{"formula": "uncovered (0001) face of cobalt", "case": "surface Co atom (bonded to 9 Co, and to O and C of the adsorbate; 0.1 Å above the adsorbate-free surface's top heavy atom; one of 3 alike) beside intact adsorbed W(CO)6, surface coverage 1.19 nm⁻²", "xc": "r2SCAN on r2SCAN+rVV10 geometries", "remark": "at best metastable, as a reacted form is lower", "ground-state QTAIM charge of Co [e]": 0.17, "Co Bader charge (core-hole state, incl. hole charge) [e]": 0.04, "local spin moment m_s(Co) in the ground state [Bohr magnetons]": 1.83, "Co local magnetic moment (spin part, with core hole) [Bohr magnetons]": 0.50}